Simulation summary

We ran r²SCAN+U on NaMoO2 (R-3m) and found that its ρ is 5.35 g/cm^3 and its energy above the convex hull of competing phases is -82 meV per atom.